First-principles data

diamond-cubic Ge (Fd-3m), vacancy of Ge next to interstitial H, at the measured lattice, charge -1, atom: Ge with 3 Ge at 2.48 to 2.51 Å, 2.0 Å from the defect by r2SCAN (remark: the ground state's spin is unsure) -> net Bader charge on Ge in the ground state 0.04 e, Ge Bader charge variation ΔQ with respect to the perfect lattice 0.04 e
rutile GeO2 (P4_2/mnm), germanium vacancy, charge -4, atom: Ge with 6 O at 1.76 to 2.00 Å, 2.7 Å from the defect by r2SCAN -> net Bader charge on Ge in the ground state 2.58 e, Ge Bader charge variation ΔQ with respect to the perfect lattice 0.00 e
bare Si0.5Ge0.5(100), with buckled dimers (p(2×2)), surface Ge atom (bonded to 2 Si and Ge, and to Si of the adsorbate; 0.5 Å below the adsorbate-free surface's top heavy atom) beside reacted SiH2I2 (split into H2ISi (on Ge and Si) and I (on Si)), coverage 0.82 per nm² by r2SCAN on r2SCAN+rVV10 geometries (remark: one random arrangement of the alloy; other products may be lower) -> net Bader charge of the germanium atom in the ground state -0.24 e, Bader charge of Ge with the core hole (hole charge included) -0.89 e